Computed values

| compound | system | method | remark | result |
|---|---|---|---|---|
| rock-salt MgO with 2 Be for Mg in 16 formula units | one quasi-random cell, (111) film at +1% biaxial strain, space group P1, pseudocubic axes a ≤ b ≤ c | PBEsol on r2SCAN+rVV10 geometries | not checked against measurements | average oxygen Born charge along a -1.96 e; avg. O Born effective charge (BEC, bb component) -1.96 e; average Born effective charge of O along the c axis -1.97 e |
| Al$_{0.75}$Sc$_{0.25}$N in the flat-layer P6_3/mmc-type hexagonal structure (planarity imposed), 4.17% of cation sites occupied by Gd | fully relaxed, single Al$_{34}$Sc$_{12}$Gd$_2$N$_{48}$ SQS | r2SCAN+rVV10 | - | effective coordination number of nitrogen 4.4; mean bond distance of N to its bonded neighbours 2.006 Å |